Calculated properties

Ba$_{2}$SeH$_{2}$ (P$\bar{3}$m1, #164) was studied in optB88-vdW, where its lowest optical phonon at the zone centre (negative if imaginary) equals 72.07 cm⁻¹.

Within DFT (r2SCAN), Ta$_{3}$Ti$_{2}$W (Cmmm, #65) is found to have a density of 13.14 g/cm³, a mean distance to the nearest neighbour of 2.771 Å, a lattice constant a of 4.599 Å, a lattice constant b of 13.98 Å, a lattice constant c of 3.232 Å and a mean distance from the Ti site to its 8 nearest neighbours of 2.856 Å.